DFT results

Formula; Space group; Theory; Near-Fermi-level density of states (DOS, window half-width ≈ 0.2 eV) [states/eV per atom]
monoclinic InBiS2; P2/c, #13; r2SCAN; 0.128